Calculated properties

We ran HSE06 on the (110) TaW2Mo surface in F-43m (11.2 Å thin film) (remark: doubtful) and found that its work function is 4.77 eV. We ran r²SCAN on the (100) surface of ScNbSi in I4/mmm (5.7 Å film) and found that its work function is 3.86 eV.